Simulation summary

| Compound | Symmetry | Case | Functional | Remark | Result | measured |
|---|---|---|---|---|---|---|
| Cd2Al2Se5 | P-3m1, no. 164 | on the lattice of Mg2Al2Se5 | rVV10 | without LO-TO splitting | highest phonon wavenumber at q = 0 (without LO–TO splitting) 452 1/cm | - |
| Ba3SrBr4I4 | I4mm, no. 107 | - | HSE06 | - | calculated E_gap 4.58 eV | - |
| vanadium | Im-3m, no. 229 | started as R-3m | N12-SX | - | calculated E_gap 0.00 eV | band gap = 0 eV (a metal, no gap) |
| Be3ZnSe3Te | Pm, no. 6 | - | r2SCAN | - | theoretical density 4.757 g/cm3; ⟨dNN⟩ 2.313 Å; unit cell dimension a 6.299 Å; b 3.805 Å; lattice constant c 6.653 Å; lattice parameter β (conventional cell) 90.33 deg | - |
| TaPdCu4 | F-43m, no. 216 | - | LDA | - | DOS near EF (about ±0.2 eV) 0.567 states/eV per atom | - |
| Y6AgAu3In2 | I4mm, no. 107 | - | r2SCAN | - | theoretical density 8.310 g/cm3; ⟨dNN⟩ 3.105 Å; unit cell dimension a 5.121 Å; lattice constant c 22.28 Å; average nearest-neighbor distance around Ag (CN = 8) 3.125 Å; average nearest-neighbor distance around Au (CN = 8) 3.114 Å | - |
| Cr6O | P-31m, no. 162 | - | PBEsol | without LO-TO splitting | highest phonon wavenumber at q = 0 (without LO–TO splitting) 584 1/cm | - |
| K3PS3 | R3m, no. 160 | - | SevenNet-l3i5 (machine-learned potential) | - | stiffness matrix element C11 16.98 GPa; stiffness matrix element C12 5.00 GPa; stiffness matrix element C13 13.70 GPa; stiffness matrix element C33 43.56 GPa; stiffness matrix element C44 1.18 GPa | - |
| DyHBr2 | P63/mmc, no. 194 | - | rVV10 | - | magnetic moment 1.25 μB per atom | - |
| In4Al4NAs7 | R3m, no. 160 | - | r2SCAN | - | V/N 23.8 A^3/atom | - |
| MgSc2Cd | Fm-3m, no. 225 | on the lattice of MgSc2In | r2SCAN | - | ⟨dNN⟩ 3.073 Å; mean distance between the cadmium site and the 8 closest atoms 3.073 Å | - |
| BaNbP2O8 | C2/m, no. 12 | +1.5% uniaxial strain along [100] | MACE-MPA-0 (machine-learned potential) | - | V/N 15.5 A^3/atom | - |